DFT results

Task: estimate the r²SCAN+rVV10 result for AgBi7Sb24Se48 (space group Cm, No. 8).
Answer: total magnetic moment per atom 0.00 μB/atom

Task: estimate the r²SCAN+rVV10 result for rock-salt lead(II) sulfide.
Answer: heat of formation -0.67 eV/atom
Experimentally, PbS (Fm-3m) has a formation enthalpy of -98.3 kJ/mol, or -0.509 eV/atom (galena, 298.15 K).

Q: What does DFT (r2SCAN) give for the (010) surface of MnFe4Si3 (space group Amm2)?
A: The workfunction is 4.82 eV.

Q: What does DFT (r2SCAN) give for Ga2Si2O7 (space group C2/m, No. 12)?
A: The density ρ is 4.46 g/cm3, the decomposition energy (negative if stable) is 58 meV per atom and the atomization energy per atom is 5.68 eV/atom.

Task: estimate the DFT (r2SCAN) result for Gd3Y3Fe23 (space group R3m).
Answer: cell volume per atom 15.4 Å³ per atom

Q: What does DFT (LDA) give for Sr3Ca2Bi3 (space group P6_3/mcm, No. 193) (compare: mixture)?
A: The V_0 (LDA) is 33.19 Å³ per atom, the LDA formation energy is -0.956 eV/atom and the largest magnetic moment on any atom from DFT-LDA is 0.03 Bohr magnetons.

Q: What does r²SCAN, with faces that a learned potential relaxed and DFT didn't give for Co2O(PO4) (space group I4_1/amd, No. 141) (face: (0 0 1))?
A: The E_f (5 nm NP, from slabs relaxed by MLIP, not DFT) is -1.656 eV/atom.

Task: estimate the DFT (r2SCAN) result for the La3CuGeS7 (10-10) surface (space group P6_3, No. 173).
Answer: ΔE_ads of undissociated H2 at the r²SCAN level -0.14 eV